DFT results

ZrV (space group Pm-3m) | GGA-PBE | density of states within about 0.4 eV of the Fermi level 1.379 states/eV per atom | spin polarisation near the Fermi level -11.67 % | largest spin moment on one atom 1.842 μB
CaTl (space group R-3m) | optB88-vdW | density of states within about 0.4 eV of the Fermi level 0.511 states/eV per atom
Ag3 Pd1 (space group Pm-3m) | r²SCAN | density of states within about 0.4 eV of the Fermi level 0.261 states/eV per atom
LaScP2 (space group P4/mmm) | GGA-PBEsol | density of states within about 0.4 eV of the Fermi level 0.186 states/eV per atom | shear modulus (Hill average) 50.97 GPa | Young's modulus (Hill average) 126.8 GPa | highest zone-centre vibration of the computed cell 324.1 cm⁻¹ | energy of mixing from LaP and ScP in the Fm-3m structure 184.1 meV/atom | Poisson's ratio (Hill average) 0.244